Computed values

r²SCAN on HSE06 geometries run on wurtzite AlN (space group P63mc), Ga on Al's site next to Li on Al's site, charge +1, spin 3/2, about Cs symmetry, nucleus: Ga with 4 N at 1.92 to 1.96 Å, part of the defect, 3.8 Å from the atom with the most spin finished: ⁶⁹Ga quadrupolar coupling constant C_Q = 17.3 MHz, ∫(ρ↑ − ρ↓) dV over the atom's Voronoi cell = -0.001 electrons
r²SCAN+rVV10 run on adsorbed platinum cluster of 2 atoms on single-layer MoTe₂, lowest flat-lying form finished: d_min(Pt-Pt) in the cluster = 3.34 angstrom, shortest bond length to surface Te = 2.48 angstrom, net atomic charge summed over the cluster, Bader method = -0.94 e, cluster net spin magnetic moment from Hirshfeld analysis = 0.0 μ_B, E_adh (vs. isolated cluster at its as-adsorbed geometry, positive if bound) = 6.10 eV
PBEsol ΔSCF on r²SCAN+rVV10 geometries run on bare TiN(100), surface Ti atom (bonded to 5 N, and to N of the adsorbate; level with the adsorbate-free surface's top heavy atom; one of 3 alike) beside intact adsorbed Hf(NEtMe)4, coverage 0.56 per nm² (remark: its lab check passed, but had no case like this) finished: ΔE_B(Ti 2p3/2) relative to the substrate line = 0.13 eV
harmonic transition-state theory on rev-vdW-DF2 run on the reaction CoCp(CO)2* → Co(cyclo[CCHCHCHCH])(CO)2* + H* on Si-terminated CoSi2(111) precovered with 6.1 Co per nm², 1.49 nm² cell (remark: this method missed its lab check on clean surfaces' barriers; may be too fast, as any rise to the separated fragments isn't counted) finished: log10 of the reaction probability per incident gas molecule at 300 °C = 0.0
r²SCAN on HSE06 geometries run on monoclinic HfO₂, O monovacancy paired with W incorporated on the Hf sublattice, charge -1, spin 3/2, on the O site with 3 Hf at a mean 2.08 Å, about C1 symmetry, nucleus: O with 3 Hf at 2.08 to 2.14 Å, 2.82 Å from the atom with the most spin (remark: in a test radical the isotropic part was over 25% off the all-electron value) finished: isotropic hyperfine parameter a for ¹⁷O = -6.03 MHz, A_dip(¹⁷O) (A∥ = A_iso + 2A_dip) = -1.07 MHz
r²SCAN ΔSCF on r²SCAN+rVV10 geometries run on β-Si₃N₄(0001) surface with 6.0 NH₂ and 6.0 NH groups per nm², N atom (in Cl4H3N2Si2; bonded to H, N and Si; accepting an H bond from N) of the adsorbed product of the step N-Si(SiCl3)Cl2* + N2H4 → N-Si(SiCl3)Cl(NHNH2)* + HCl (earlier: Si2Cl6 binds at N-H and loses Cl as HCl; SiCl3 = trichlorosilyl), coverage 0.67 per nm² (remark: its lab check passed, but had no case like this; the product may have lower forms) finished: N 1s BE (vs. E_vac of the adsorbate-free surface, one-point calibration to experiment) = 403.79 eV, ΔE_B(N 1s) relative to the substrate line = 3.37 eV, N 1s XPS shift due to initial-state effects, measured from the substrate's own peak = 2.51 eV, final-state relaxation term in BE(N 1s) − BE(substrate N 1s) = 0.86 eV
r²SCAN+rVV10 on r²SCAN geometries run on bare Si(100), with buckled dimers (p(2×2)), one impact of a neutral 25 eV Cl atom, incident along the normal, aimed at a point 0.1 Å from the highest Si atom, on a line that passes 0.10 Å from Si at the top and 1.82 Å from Si 1.4 Å below the top, slab at 0 K (remark: not checked against measurements; the slab is thin for this impact; not converged with the k-mesh; one trajectory, not a mean) finished: net reaction energy of the Cl impact, relaxed slab with Cl and all ejecta at rest, against the untouched slab and free projectile = 4.53 eV
HSE06-D3(BJ)//r²SCAN+rVV10 run on H-terminated Ge(100)-(2×1) with one H per dimer atom, reaction Ge-H* + TiCl4 → Ge-Cl* + TiHCl3 (ligand's swap with surface hydrogen), 1.28 nm² cell (remark: not checked against measurements) finished: forward reaction barrier from the adsorbed state = 1.07 eV, ΔE‡ measured from the infinitely separated reactants = 0.43 eV, reverse reaction barrier relative to the adsorbed product state = 0.11 eV, maximum uphill energy along the full pathway through desorption, from any state to any later one = 1.64 eV
r²SCAN molecular dynamics run on rearranged form of amorphous InGaZnO4 with OH, then modified (OH replaced by Br: 0.9 per nm²), recoil ejection of Br from the surface, kick along the outward normal to the Br atom, which has 1 Br-In bond to the surface and is outermost, 1.16 nm² cell at 0 K, one trajectory after a recoil of 4.526 eV (remark: a learned potential made the glass) finished: increase in potential energy at t = 16.3 fs = 0.48 eV, increase in potential energy at t = 32.8 fs = 1.17 eV, increase in potential energy at t = 52.3 fs = 1.84 eV, increase in potential energy at t = 73.3 fs = 2.35 eV, increase in potential energy at t = 97.3 fs = 2.73 eV, increase in potential energy at t = 122.8 fs = 2.96 eV
r²SCAN+rVV10 run on amorphous SiO₂ with a surface OH density of 4.1 nm⁻², band of the O-H stretch of hydrogen-bonded OH bonded to Si (the 3rd highest in wavenumber of 3 such; one mode per cell) at the reacting site after the step O-H* + SiMe3(OMe) → O-SiMe2(OMe)* + CH4, 1.5 nm² cell (remark: such values missed their lab check in r2SCAN+rVV10; one small patch, and a learned potential made the glass; the product may have lower forms; rough for a hydrogen-bonded group) finished: anharmonic frequency (Morse estimate) = 2894 cm-1
r²SCAN run on zinc-blende GaAs (space group F-43m), Si on As's site next to a vacancy of Ga, net spin 1 μB at charge -1 and 0 μB at charge -2 (remark: one charge is never the lowest (negative U); depends on the cell's size; such energies were too low in their lab check) finished: classical (Franck-Condon) emission energy for radiative electron capture at charge -1 = 0.56 eV, vertical optical transition energy for electron ionization at q = -2 = 0.69 eV, vertical emission energy for radiative hole capture at charge state -2 = 0.26 eV, vertical valence-band-to-defect transition energy, initial charge -1 = 0.40 eV
TASK on r²SCAN geometries run on Ia-3 In₂O₃ with 4.8×10²⁰ Si atoms/cm³ occupying 1.56% of the In positions, periodic array of neutral dopants, site beside 6 O, at the undoped r2SCAN lattice, site symmetry -3, no spin-orbit coupling (remark: not checked against measurements; another form is close in energy, and other methods may prefer it) finished: number of free electrons donated by each dopant atom = 1
PBE0-D3(BJ)/SMD//B3LYP-D4 run on hydrolytic cleavage of the silicon–germanium bond of the SiGe model compound SiH(GeH₃)(OH)-GeH₃ facilitated by aqueous NH₃, 3 further explicit waters, etchant at 1 mol/L, associative path (remark: this method missed its lab check) finished: Gibbs energy change ΔG for forming the prereaction complex from the separated reactants at 25 °C = 7.5 kJ mol⁻¹, G(TS1) − G(separated reactants) for Si–O bond formation with H transfer at 25 °C = 45.3 kJ mol⁻¹, free energy of intermediate 1 (adduct) at 25 °C with respect to the separated reactants = 38.5 kJ mol⁻¹, Gibbs free energy of the second intermediate (bond cleaved, new group on the central atom) relative to the separated reactants at 25 °C = 12.5 kJ mol⁻¹, free energy of the H-transfer transition state TS3 relative to the isolated reactants at 25 °C = 23.6 kJ mol⁻¹, ΔG(separated reactants → product complex) at 25 °C = -53.9 kJ mol⁻¹
DD-RSH-CAM run on O₄SnZn₂ (space group No. 91), Co incorporated on the Sn sublattice (remark: this method missed its lab check on levels) finished: ZPL (e⁻ capture at q = 0) = 2.75 eV, E_rel (e⁻ capture at q = 0) = 1.50 eV, average phonon energy for electron capture in charge state 0 = 45 meV, S (Huang–Rhys, lower bound) for e⁻ capture at q = 0 = 33.6, classical barrier height E_b for radiationless electron capture at defect charge 0 = 0.26 eV, emission peak energy for radiative electron capture in charge state 0 = 1.25 eV
r²SCAN with HSE06 band edges run on GaAl3P4 (space group P-43m), Sb on Al's site, an ordered alloy finished: trap level E_t − E_v (1+/2+) = 1.20 eV, trap depth E_c − E_t (1+/2+) = 1.11 eV, trap level E_t − E_v (0/1+) = 1.69 eV, trap depth E_c − E_t (0/1+) = 0.61 eV
ωB97M-V/C-PCM//B3LYP-D4 run on the aqueous cleavage of the Ge-O bond of Ge(GeH3)3-OH (a cluster model of germanium) by HF2⁻, 3 further explicit waters, etchant at 1 mol/L, associative path (remark: this method missed its lab check) finished: Gibbs energy of activation at 25 °C taken as the largest increase from the reactants or any preceding minimum = 45.6 kJ mol⁻¹, per-bond log10 TST rate (rate in s⁻¹) for 1 M etchant at T = 25 °C = 4.8